Simulation summary

With r²SCAN+rVV10, we obtain for CoPt₂Te₄ (No. 164) an energy of formation of -0.34 eV/atom.
Calculations on cobalt oxyfluoride (CoOF) (No. 31) with r2SCAN yield a shear modulus of 67 GPa and a Young's modulus of 177 GPa.